Calculated properties

Q: What does r2SCAN+rVV10 give for a surface Co atom (bonded to 7 Si, and to C of the adsorbate; 0.3 Å below the adsorbate-free surface's top heavy atom) beside reacted Mo(CO)6 (split into C5MoO5 (on Co and Si) and CO (on Co)) on CoSi2(111) (bare, Si-Co-Si termination) (coverage = 0.91/nm2) (remark: other products may be lower)?
A: The shortest bond length Co-Si is 2.31 Å, the longest bond length Co-Si is 2.58 Å and the bond length Co-C (to the adsorbate) is 1.73 Å.